Computed values

RhF6 adsorbed on Al/Rh-terminated RhAl(110) | RPBE//rev-vdW-DF2 (remark: the same calculation in rev-vdW-DF2 missed its lab check on binding energies; some starts fell apart, so it may be short-lived) | harmonic-oscillator adsorption free energy at 10 Pa, 200 °C: -3.18 eV | harmonic-oscillator adsorption free energy at 10 Pa, 300 °C: -2.95 eV | harmonic-oscillator adsorption free energy at 10 Pa, 400 °C: -2.73 eV